First-principles data

| crystal | space group | functional | remark | result | expt. |
|---|---|---|---|---|---|
| Au4LaSi2 | Cmmm, no. 65 | r²SCAN | - | density 12.21 g/cm³; energy above competing phases -37 meV/atom; cohesive energy 4.38 eV/atom; states at Fermi level 0.31 per eV per atom | - |
| BaCs2O4 | Fddd, no. 70 | r²SCAN | - | formation energy -1.54 eV per atom | - |
| FeCl3 | Im-3 | r2SCAN+U+rVV10 | - | largest atomic moment 3.99 μB; magnetisation 0.00 T; lead of parallel spins over the best other order -157.9 meV per magnetic atom | FeCl3 (R-3): ordered moment 4.3 μB (for Fe, 4.2 K) |
| CrNiO3 | R3c, no. 161 | r2SCAN+rVV10 | - | volume 9.2 Å³ per atom | - |
| Co2CsF7 | P4/mmm, no. 123 | r2SCAN+U | - | largest atomic moment 3.08 μB; magnetisation 0.00 T; lead of parallel spins over the best other order -171.1 meV per magnetic atom | - |
| scheelite-type BaO4W | - | GGA-PBEsol | - | formation energy -2.70 eV per atom | formation enthalpy -1703 kJ/mol (298 K) |
| RbBF4 | I41/amd | r²SCAN | - | density 3.22 g/cm³; energy above competing phases -295 meV/atom; cohesive energy 4.99 eV/atom | - |
| Ho5IO12Sr | P1, no. 1 | GGA-PBE | 4f moments left out | magnetic moment 0.00 μB per atom | - |